DFT results

digallium pentatelluride (space group I4/m) (+3.38% shear strain between [001] and [100]) was studied in optB88-vdW (remark: doubtful), where its hole conductivity effective mass (directional harmonic mean) equals 0.467 m_e.
Within DFT-r2SCAN, GaAuNa<sub>2</sub>F<sub>6</sub> (space group C2/m) (-1% biaxial strain in the (100) plane) (remark: doubtful) is found to have a hole conductivity effective mass (directional harmonic mean) of 4.836 m_e.
Zr<sub>2</sub>HfSSe<sub>5</sub> (space group P3m1) was studied in r²SCAN+D3(BJ), where its hole conductivity effective mass (directional harmonic mean) equals 0.290 m_e.
Within GLLB-SC, Ti<sub>2</sub>ZrGeO<sub>8</sub> (space group Cm) (remark: doubtful) is found to have a hole conductivity effective mass (directional harmonic mean) of 5.836 m_e.